{"formula": "antifluorite lithium oxide", "case": "Ag_{Li} defect, 1 of 32 replaced", "xc": "MS-B86bl", "remark": "doubtful: it includes the strain energy of another functional's geometry", "energy of substitution [eV]": 4.08}
{"formula": "Al2Ga3P5", "sg": "C2", "case": "Sb_{P} defect (site 3 of 3), 1 of 15 replaced", "xc": "PET-MAD-S 1.6 (machine-learned potential)", "energy of substitution [eV]": 1.16}
{"formula": "HfMgZn2", "sg": "Fm-3m", "case": "Li_{Mg} defect, 1 of 8 replaced", "xc": "r2SCAN+SOC", "energy of substitution [eV]": -0.09}
{"formula": "bixbyite indium oxide", "sg": "Ia-3", "case": "Ag_{In} defect (site 1 of 2), 1 of 16 replaced", "xc": "MACE-MPA-0 (machine-learned potential)", "energy of substitution [eV]": 4.39}
{"formula": "AlGaP2", "sg": "C2/m", "case": "Ge_{P} defect (next to 2 Al, 1 Ga and 1 P), 1 of 16 replaced", "xc": "OFR2", "remark": "doubtful: it includes the strain energy of another functional's geometry", "energy of substitution [eV]": 1.55}
{"formula": "AuBe12", "sg": "I4/mmm", "case": "Cd_{Au} defect, 1 of 4 replaced", "xc": "r2SCAN meta-GGA", "energy of substitution [eV]": 1.33}
{"formula": "Al2As4Ga3P", "sg": "P1", "case": "Te_{As} defect (site 4 of 4), 1 of 12 replaced", "xc": "MACE-MPA-0 (machine-learned potential)", "energy of substitution [eV]": 0.13}
{"formula": "NbTe4 (niobium tetratelluride)", "sg": "C2/c", "case": "Sn_{Nb} defect, 1 of 6 replaced", "xc": "HSE06 hybrid DFT", "remark": "doubtful: it includes the strain energy of another functional's geometry", "energy of substitution [eV]": 2.95}
{"formula": "Al3GaN4", "sg": "Cc", "case": "O_{N} defect (site 4 of 4), 1 of 16 replaced", "xc": "DFT-LDA", "remark": "doubtful: it includes the strain energy of another functional's geometry", "energy of substitution [eV]": -0.78}
{"formula": "SnTi3", "sg": "Pm-3m", "case": "Na_{Sn} defect, 1 of 8 replaced", "xc": "r2SCAN+SOC", "energy of substitution [eV]": 3.88}
{"formula": "CHf2Tl", "sg": "P63/mmc", "case": "B_{C} defect, 1 of 8 replaced", "xc": "DFT (PBEsol)", "energy of substitution [eV]": 1.12}
{"formula": "MnN (manganese mononitride)", "sg": "Fm-3m", "case": "Br_{N} defect, 1 of 16 replaced", "xc": "DFT (PBEsol)", "remark": "not the ground state", "energy of substitution [eV]": 4.68}
{"formula": "HfS3 (hafnium trisulfide)", "sg": "P21/m", "case": "Lu_{Hf} defect, 1 of 8 replaced", "xc": "vdW-DF-cx", "remark": "doubtful: it includes the strain energy of another functional's geometry", "energy of substitution [eV]": 0.68}
{"formula": "L12 FePt3", "sg": "Pm-3m", "case": "Mo substituting for Pt, 1 in 24", "xc": "PET-OMat-S (machine-learned potential)", "remark": "not the ground state", "energy of substitution [eV]": -0.23}
{"formula": "CuAlI4", "sg": "I-4", "case": "In substituting for Al, 1 in 5", "xc": "HSE06 hybrid DFT", "energy of substitution [eV]": 0.71}
{"formula": "chalcopyrite copper indium diselenide", "sg": "I-42d", "case": "Gd_{In} defect, 1 of 8 replaced", "xc": "r2SCAN meta-GGA", "energy of substitution [eV]": -2.32}